DFT results

With r2SCAN, we obtain for ordered ZnSe0.5S0.5 (space group Pna21) a theoretical density of 4.75 g/cm^3, a formation energy with respect to competing phases of 8 meV atom⁻¹ and a cohesion energy of 3.01 eV per atom.
Calculations on Re5B6 (space group P63/mmc) with a learned potential, on a structure that the potential relaxed and DFT didn't yield a MLIP-relaxed volume (no DFT relaxation) of 10.05 Å³ per atom, a MLIP formation energy (MLIP-relaxed structure, no DFT relaxation) of -0.054 eV per atom and a MLIP energy above competing phases (MLIP-relaxed structure, no DFT relaxation) of 288 meV atom⁻¹.
With r2SCAN, we obtain for Zr3O (space group R-3) a ⟨γ⟩_Wulff of 1.81 J/m², an area fraction of the dominant facet family in the Wulff shape of 34 %, a flatness of the equilibrium crystal habit of 1.13, an equilibrium crystal shape (ECS) elongation of 1, a sphericity of the Wulff shape of 0.95 and a formation energy of a 5-nanometer particle of -1.239 eV per atom.
With r2SCAN+D4, we obtain for Bi4Nb4O15Cl2 (space group P-1) a cell volume per atom of 15.0 Å³ per atom.
With PBEsol, we obtain for the Lu2Sc3O7(2 0 -3) surface (space group C2/m) an electron work function of 3.49 eV.
Calculations on the CuHf2N3(0001) surface (space group R-3m) with r2SCAN yield an ionisation energy of 4.62 eV.
With r2SCAN, we obtain for the ScTiTaOs4Al(1 1 2) surface (space group P4/mmm) an electron work function of 4.55 eV.
With the study of a defect (r2SCAN, against HSE06's band edges, with one trapped carrier's self-interaction removed), we obtain for a Be-for-Al substitution (BeAl) in ZnAlON (space group Pmc21) a dopant formation energy ΔEf at EF = E_VBM + Eg/2 of 1.77 eV.
Calculations on Bi2GeS4 (space group R-3m) with HSE06 yield a calculated energy band gap of 1.27 eV.
Calculations on Hf3Si2N6 (space group R-3m) with r2SCAN yield an E_form of -1.47 eV per atom.
Calculations on the Y5Ir4Ge10(1 0 0) surface (space group P4/mbm) with r2SCAN yield an electron work function of 4.11 eV.
With r2SCAN, we obtain for Li4Sr2YAlSiN6 (space group Cm) a bulk modulus B of 87 GPa.
With r2SCAN, we obtain for CuGeTeO6 (space group C2) a theoretical density of 6.15 g/cm^3, a formation energy with respect to competing phases of 40 meV atom⁻¹ and a cohesion energy of 4.19 eV per atom.
With r2SCAN, we obtain for VMoC (space group Pna21) an E_form of -0.38 eV per atom.
With r2SCAN+rVV10, we obtain for NH4Mo6S12·3NH3 (space group P1) an E_form of -0.67 eV per atom.
With r2SCAN, we obtain for the Y2MgCu2(3 1 0) surface (space group P4/mbm) an electron work function of 3.58 eV.
Calculations on ordered K0.5Na0.5Si (space group I41/acd) with r2SCAN yield a magnetic moment per atom of 0.00 μB/atom.
Calculations on Zn2SnSiAs4 (space group I-4) with r2SCAN yield a shear elastic modulus of 41 GPa and an E-modulus of 102 GPa.
Calculations on TaRu2 (space group P63/mmc) with r2SCAN yield a calculated energy band gap of 0.00 eV.
With HSE06, we obtain for Zn12ScZrTi4O7N11 (space group Pm) a calculated energy band gap of 1.98 eV.
Calculations on AgCuAuTaTe4 (space group P-42m) with r2SCAN+rVV10 yield a cell volume per atom of 29.1 Å³ per atom.
Calculations on Ta4SbSe2 (space group I4/mmm) with r2SCAN+D4 yield an E_form of -0.20 eV per atom.
Calculations on the ScTa5C6(1 0 -1) surface (space group C2/m) with r2SCAN yield a surface energy γ of 1.73 J/m².
Calculations on ordered Ge0.7Si0.3O2 (space group Cmmm) with evGW0 from r2SCAN yield a minimum direct band gap (evGW0) of 5.81 eV.
With r2SCAN+rVV10, we obtain for BaW4N6 (space group Pmm2) a cell volume per atom of 12.5 Å³ per atom.
Calculations on the LaMg2Zn4(1 1 2) surface (space group I4/mmm) with r2SCAN yield a surface energy γ of 0.86 J/m².
Calculations on MnFeCo2 (space group Fm-3m) with r2SCAN yield a shear elastic modulus of 123 GPa and an E-modulus of 306 GPa.
With an optimally tuned hybrid (PBE-based, with a spin-orbit correction), we obtain for Li2LaInSe4 (space group I-42m) a calculated difference between the minimum direct gap and the fundamental gap with the optimally tuned hybrid functional of 0.46 eV.
Calculations on MnSi2 (space group C2/m) with r2SCAN yield a cell volume per atom of 11.8 Å³ per atom.
With PBEsol, we obtain for AcNi2B2 (space group I4/mmm) an E_form of -0.32 eV per atom.
With r2SCAN+rVV10, against HSE06's band edges, we obtain for a Li-for-Be substitution (LiBe) in BePtBr6 (space group P-1) (remark: relaxed again to a volume 8% smaller than its try's) a deepest defect level measured from the nearest band edge of 0.80 eV and an acceptor level above the VBM of 0.80 eV.
Calculations on SrCe2O4 (space group R-3m) (start: HSE06) with DFT (HSE06) yield a bandgap of the HSE06 calculation used as input to G0W0 of 2.54 eV.